Computed values

CaFe$_{2}$P$_{2}$O$_{9}$H in Pbam, #55
functional: r2SCAN+U
band gap pressure coefficient: -5.3 meV/GPa
computed V(dE_g/dV): 0.57 eV
computed dE_g^dir/d ln V: 0.57 eV
volume dependence of the magnetic moment, ∂ln m/∂ln V: 0.07
K: 108 GPa

Y$_{7}$GdO$_{12}$ in I2$_{1}$2$_{1}$2$_{1}$, #24
functional: r2SCAN
spin splitting between the valence band edges: 0.16 eV
CBM offset between the two spin channels: 0.05 eV